Calculated properties

With r2SCAN, we obtain for Ni2CuZn (space group #139) a density of states at the Fermi level of 0.54 per eV per atom. Calculations on UAmO4 (space group #166) with r2SCAN+U yield a magnetic polarization J of 1.02 T. With r2SCAN+rVV10, we obtain for KNaSn2I6 (space group R3) a ⟨V_Bader⟩(K) of 22.6 Å³, a ⟨V_Bader⟩(Na) of 10.6 Å³, a ⟨V_Bader⟩(Sn) of 25.4 Å³ and a ⟨V_Bader⟩(I) of 54.0 Å³. Calculations on TlAcTe2 (space group #166) with r2SCAN+rVV10 yield a computed energy gap of 1.49 eV.